First-principles data

| Formula | Symmetry | System | Functional | Lowest optical-branch frequency at the BZ center (negative for an imaginary mode) [cm⁻¹] |
|---|---|---|---|---|
| GeSnS2Se2 | Pm | on the lattice of HfSnS2Se2 | r2SCAN+rVV10 | 76.43 |